DFT results

VPtGa (space group P-62m)
functional: DFT-r2SCAN
spin polarization P close to the Fermi level: 73.85 %
largest on-site spin moment: 1.850 μ_B

Fe2Ga2S5 (space group P-3m1)
functional: rVV10
remark: not the ground state
spin polarization P close to the Fermi level: -63.04 %
largest on-site spin moment: 3.201 μ_B

EuAg2Zn2 (space group I4/mmm), at the lattice parameters of CaAg2Zn2
functional: DFT-PBEsol
spin polarization P close to the Fermi level: 51.95 %
largest on-site spin moment: 6.797 μ_B

ordered Co2Si0.25Ge0.75 (space group Pm-3m)
functional: DFT-PBEsol
remark: doubtful
spin polarization P close to the Fermi level: -22.74 %
largest on-site spin moment: 0.231 μ_B